Simulation summary

compound  space group  case  method  remark  result
reaction SiH3SiH2SiH2* → SiH3SiH2* + SiH2* on Si/Ti-terminated C54-TiSi2(131) (axes a < b < c)  -  -  optB88-vdW//rev-vdW-DF2  the same calculation in rev-vdW-DF2 missed its lab check; a bond is so stretched that an adsorbate may be little more than its pieces; the barrier may be too low, as DFT didn't follow the whole path  forward barrier E<sub>a</sub>,fwd, referenced to the adsorbed reactant 0.59 eV
silicon-doped tetragonal-phase HfO<sub>2</sub> (P42/nmc), doping level 6.25% of cation sites  -  -1% biaxial strain relative to the polar phase's (001) plane, lowest-energy orientation for this phase, one Hf<sub>30</sub>Si<sub>2</sub>O<sub>64</sub> SQS cell  r²SCAN+rVV10  the tetragonal cell is distorted, and is tetragonal only on average  average Z*<sub>Born</sub>(Si) 3.90 e; average Z*<sub>Born</sub>(Hf) 5.19 e; average Z*<sub>Born</sub>(O) -2.56 e
stack of pseudomorphic Ge on Si(001)  -  at interface 1  HISS  the same calculation in HSE06 missed its lab check  valence band offset (VBM of Ge less that of Si) 1.03 eV
hydroxylated hexagonal La2O3(0001), with 10.0 OH per nm²  -  inhibitor layer of aniline (bound by aniline + OH* → C6H6N* + H2O), 1.20 nm² cell  r²SCAN+rVV10  this method missed its lab check on layers' densities and losses; sensitive to the site; the full layer is unfavourable at 200 °C and 100 Pa; the slab has a lower form  incremental reaction energy per molecule from 2.5 to 3.3 molecules per nm² 0.69 eV; incremental reaction energy per molecule from 3.3 to 4.2 molecules per nm² 1.17 eV
IrCl3* + BH2* → IrCl2* + BH2Cl* on Ir(111)  -  -  optB88-vdW//rev-vdW-DF2  this method puts whole depositions too far uphill; a bond is so stretched that an adsorbate may be little more than its pieces  surface reaction energy ΔE, each adsorbate in its own cell -0.18 eV
the gas-phase reaction TiF4 + NH3 → TiF3(NH2) + HF  -  -  r²SCAN-D4//PBE0-D3(BJ)  not checked against measurements  ΔH(298 K) of reaction 99.8 kJ/mol
interstitial H in amorphous Ga-Zn oxide (Ga:Zn = 5:1)  -  174-atom sample no. 8  DD-PBE0 + transition-state theory with r²SCAN prefactors  a learned potential made the glass; the activation energy is too high, to judge by measurements  log₁₀ D<sub>eff</sub> (cm² s⁻¹) at 100 °C, accounting for trapping in charge state -1, with the Fermi level at the conduction-band minimum -28.4; log₁₀ D<sub>eff</sub> (cm² s⁻¹) at 200 °C, accounting for trapping in charge state -1, with the Fermi level at the conduction-band minimum -22.6; log₁₀ D<sub>eff</sub> (cm² s⁻¹) at 300 °C, accounting for trapping in charge state -1, with the Fermi level at the conduction-band minimum -18.9; log₁₀ D<sub>eff</sub> (cm² s⁻¹) at 400 °C, accounting for trapping in charge state -1, with the Fermi level at the conduction-band minimum -16.2
otherwise chlorine-terminated Ge(001) 2x1 surface  -  reaction B2H6(g) → BH3* + BH3(g) (dissociative adsorption) at the two atoms of one dimer (bare Ge and bare Ge), 2.56 nm² slab cell  RPBE//r²SCAN+rVV10  not checked against measurements  adsorption energy prior to reaction, negative for binding -0.01 eV; energy of the separated products relative to the separated reactants 1.15 eV
niobium subnitride  P-31m  Mo at an interstitial site  PBEsol on r²SCAN geometries  not checked against measurements; a lower, disordered structure isn't counted  impurity formation energy of Mo with μ_Mo = E<sub>bulk</sub>(Mo) 6.72 eV
NF<sub>3</sub> adsorbed on TiN(111) terminated by a complete O layer on the sites of the next N layer  -  not dissociated, surface concentration 1.08E14 cm-2  rev-vdW-DF2  not checked against measurements; an idealized termination; at best metastable, as a reacted form is lower in r2SCAN+rVV10  adsorption energy E<sub>ads</sub> (negative = exothermic) -0.16 eV
substitutional Br at a lattice site 1.9 Å below the ferromagnetic Co(0001) surface  -  -  BEEF-vdW on rescaled rev-vdW-DF2 geometries  the same calculation in rev-vdW-DF2 missed its lab check on pure metals  E<sub>sub</sub> (Br from HBr(g) − ½ H<sub>2</sub>(g), Co to FM bulk Co) 3.60 eV; energy change on moving the impurity to this site from an equivalent site 4.0 Å below the surface 0.25 eV
low-density non-crystalline InGaZnO<sub>4</sub> (mass density 4.75 g/cm³)  -  O atom (bonded to 1 In and 2 Ga; 3.53 Å from the defect) at an O vacancy holding one H (charge +1; as H on metal; the missing O was bonded to 1 In, 1 Ga and 1 Zn; nearest metals In at 2.0 Å, Zn at 2.0 Å, Ga at 3.4 Å, In at 3.6 Å and Zn at 4.1 Å)  r²SCAN  not checked against measurements; a learned potential made the glass; without the cell's charged background, about 0.2 eV higher per unit of positive charge; with the core hole its sign may differ  initial-state O 1s core-level binding energy shift relative to the O average in the defect-free film 0.15 eV; initial-state O 1s core-level binding energy shift relative to the same atom in the defect-free structure 0.07 eV
SiFI3 on Si-terminated tetragonal WSi2(112)  -  -  rev-vdW-DF2  this method missed its lab check on binding energies  adsorption Gibbs free energy ΔG<sub>ads</sub>(T, p) at T = 200 °C and p = 10 Pa, harmonic approximation 0.58 eV; adsorption Gibbs free energy ΔG<sub>ads</sub>(T, p) at T = 300 °C and p = 10 Pa, harmonic approximation 0.85 eV; adsorption Gibbs free energy ΔG<sub>ads</sub>(T, p) at T = 400 °C and p = 10 Pa, harmonic approximation 1.11 eV
Ge-alloyed polar Pca2₁ Hf<sub>0.5</sub>Zr<sub>0.5</sub>O<sub>2</sub> with Ge on 6.25% of cation sites  -  +1% biaxially strained (001) film, disorder represented by a single Hf<sub>15</sub>Zr<sub>15</sub>Ge<sub>2</sub>O<sub>64</sub> SQS, concerted polarization flip along the tetragonal pathway  r²SCAN+rVV10  the tetragonal structure is distorted  V‡ per cation site 34.01 Å^3; calculated band-gap energy (at the transition state) 4.61 eV
Ru(acac)2(CO)<sub>2</sub>/H<sub>2</sub>O thermal ALD process for Ru on Ru(0001)  -  doses: 10 Pa for 2 s then 100 Pa for 10 s, with 5 s purges, acac: acetylacetonate  a mean-field microkinetic model on rev-vdW-DF2 (worse than guessing on published processes)  this model missed its lab check; the model has no sink for the precursor's carbon, so any that stays limits growth; no sign that the precursor is stable; rests on which adsorbates are assumed to crowd each other; the precursor may go on decomposing, so the real window may end far lower; the film may be impure  upper temperature limit of the ALD window (scanned from 50 to 400 °C) 400 °C
diamond cubic Si  Fd-3m  Ge on Si's site next to interstitial F, charge +1, C1 but nearly Cs symmetry, local vibrational mode: the only one, an asymmetric Si-F-Si stretch  r²SCAN  -  mode kinetic energy fraction on the defect F 0.81; kinetic energy fraction of the mode localized on the larger contributor of the 2 Si neighbors at 1.75 Å from the defect F 0.08; fraction of the mode's kinetic energy on a Si atom 1.75 Å from the defect's F atom (smaller fraction of 2 such atoms) 0.07; angular deviation from ⟨111⟩ of the motion of the fluorine atom in the defect 1 degrees
nickel monoaluminide  Pm-3m  under uniaxial tension along [111], all other stress components relaxed  PBEsol  past the first instability in r2SCAN  true stress at 30% elongation 22.9 GPa
amorphous oxide with a metal composition of In:Ga:Zn = 5:1:6  -  O atom (bonded to 2 In and 2 Zn; 2.89 Å from the defect) at interstitial H (charge -1; as a hydroxyl; nearest metals Zn at 2.4 Å, Zn at 2.5 Å, In at 2.7 Å, Zn at 2.9 Å and Zn at 3.3 Å)  LAK on r²SCAN geometries  such values missed their lab check; a learned potential made the glass; it may ionize in a larger cell; metals trap two of the electrons, and in HSE06 such forms are almost never as stable as charge +1; the sign means little, as η is near 1  ¹⁷O NMR quadrupolar coupling parameter C_Q -1.66 MHz
organosilicate glass (SiCOH) with two methyl groups to three Si (modelled as Si27C18O45H54)  -  reaction Si-O + HCl → Si-Cl + H-O of one molecule with one Si-O bond, at one 1.64 Å bond picked for a low product, with the attacked Si bonded to 3 O and 1 C, and the leaving O to 2 Si at an angle of 140° to the bond  PBE0-D3(BJ) on r²SCAN+rVV10 geometries  not checked against measurements; the glass is a bond-switching model  encounter complex energy relative to the infinitely separated molecule and glass -0.19 eV
pair of neutral Sn and Hf atoms in vacuum  -  lowest-energy state found, zero impact parameter, as a function of c.m. collision energy  scalar-relativistic LDA  not checked against measurements  distance of closest approach r<sub>0</sub> at E = 300 eV 0.975 Å; distance of closest approach r<sub>0</sub> at E = 1000 eV 0.733 Å; distance of closest approach r<sub>0</sub> at E = 3000 eV 0.540 Å
a free-standing (011) film of 7 cation layers cut from non-polar orthorhombic (Pbcn) HfO2  -  indexed on a 4.9 × 5.7 × 5.2 Å cell, bare  one-shot HSE06 on r²SCAN+rVV10 orbitals and geometries  not checked against measurements; the k-mesh can miss a band edge  IP (average of both sides) 8.23 eV; E<sub>vac</sub> − E<sub>CBM</sub> averaged over both faces 2.26 eV; calculated band-gap energy (counting any surface states) 5.97 eV
c-boron nitride  -  As substituting for B, charge state +1, 1 unpaired electron, free-carrier scattering neglected  HSE06 (partly with r²SCAN force constants) + T-matrix and Boltzmann transport  the same calculation in r2SCAN missed its lab check on dopants that give free carriers; the defect's scattering is probably a little low; leaves out scattering by the defect's spin or reorientation; from a small supercell, whose images affect the defect strongly  phononic thermal conductivity at 300 K with 1 × 10¹⁷ defects per cubic centimeter 899 W m-1 K-1; lattice component of the thermal conductivity at 300 K with 1 × 10¹⁸ defects per cm³ 859 W m-1 K-1; phonon contribution to the thermal conductivity at 300 K with 1 × 10¹⁹ defects per cm³ 677 W m-1 K-1; phonon thermal conductivity at 300 K and a defect density of 1 × 10²⁰ cm⁻³ 329 W m-1 K-1; phonon thermal conductivity at 300 K and a defect density of 1 × 10²¹ cm⁻³ 102 W m-1 K-1
O-atom loss on electron ionization of gaseous IrOBr<sub>2</sub> (products: IrBr<sub>2</sub>⁺ + O + 2 e⁻)  -  -  ωB97M-V//ωB97X-D3(BJ)  not checked against measurements; a ground state's spin is unsure  thermodynamic energy threshold E<sub>thr</sub> at 0 K 13.80 eV
LaF<sub>3</sub>(0001)  -  reaction La* + CH3CN(g) → La(CH3CN)* at a top La atom (originally bonded to 9 F), lateral cell area of 1.33 nm²  r²SCAN+rVV10  not checked against measurements  ligand uptake energy (negative = exothermic) -0.67 eV
α-cristobalite SiO2(101) with 4.9 single silanols per nm²  -  reaction O-Mg(C5H5)* + H2O + H2O → O-Mg(OH)* + CpH + H2O (co-reactant's ligand exchange; following O-H* + MgCp2 → O-Mg(C5H5)* + CpH; the grafted Mg is bonded to one O and one OH of the surface), 1.63 nm² cell  ωB97M-V//r²SCAN+rVV10 with a CCSD(T) cluster correction  not checked against measurements  ΔE<sub>coads</sub>, both molecules before reaction, negative means bound -1.86 eV; energy of the separated products relative to the separated reactants -0.11 eV; reaction energy ΔE, separated reactants → adsorbed products (before desorption) -1.60 eV; energy cost of releasing both volatile products from the surface into the gas phase 1.49 eV
the second intermediate in the aqueous cleavage of the B-O bond of B(OH)2-OSi(OH)3 (a cluster model of borosilicate glass) by H2O2 (keeping its O-O bond)  -  3 further explicit waters, etchant at 1 mol/L, associative path; at this point: adduct  B3LYP-D4/C-PCM  -  B(central)–O(leaving) bond length 1.662 Å
oxygen-doped P6₃mc GaN with 2.08% substitution on the nitrogen sublattice (9.2×10²⁰ dopant atoms/cm³)  -  periodic neutral impurities, r2SCAN lattice of the undoped host, spin-orbit coupling neglected  HSE06 on r²SCAN geometries  not checked against measurements  Ω<sub>cell</sub> × rms electron–dopant matrix element M<sub>kk</sub>′ for k and k′ 0.61 Å⁻¹ apart at 1.21 eV from the band edge 140 eV Å³
second transition state in the aqueous cleavage of the Si-N bond of Si(OH)2-NH in the ring Si(OH)2NH(SiH2NH) (a cluster model of silicon nitride) by H3PO4  -  3 further explicit waters, etchant at 1 mol/L, associative path; at this point: Si-N breaks  ωB97M-V/SMD//B3LYP-D4  -  Wiberg bond index (WBI) for the Si-N bond to the departing group 0.18; intrinsic atomic orbital partial charge on the central silicon atom 1.84 e; leaving N atom charge (IAO) -1.00 e
gas-phase atomization of WCl to W + Cl  -  -  ωB97M-V//ωB97X-D3(BJ)  not checked against measurements; a ground state's spin is unsure  BDE at 0 K 4.28 eV
an O vacancy near the interface of SiO2 on Si3N4  -  1.4 Å into the amorphous SiO2 from interface 2, at a site bonded to 2 Si  HSE06  one site in one model  net spin polarization N↑ − N↓ in charge state +2 0.00 μ_B; nearest Si–Si spacing across the vacancy for q = +2 4.03 Å
gaseous MoMe(CO)3⁻  -  anion of: tricarbonyl(methyl)molybdenum  ωB97M-V//ωB97X-D3(BJ)  -  ground-state multiplicity 1
threefold-coordinated Ga with a dangling bond, bonded to two As and one O, near the interface of Al<sub>2</sub>O<sub>3</sub> on the Ga-terminated GaAs(001) surface  -  0.8 Å into the GaAs from interface 1, the upper cation-terminated (001) face of GaAs against Al2O3, total charge -1, reaction: Ga-H + H in a bond of the channel → bare Ga + H2  r²SCAN  one path at one site in one model; the H2 is bound to the site; an end point may not be fully relaxed; not checked against measurements  backward barrier 0.14 eV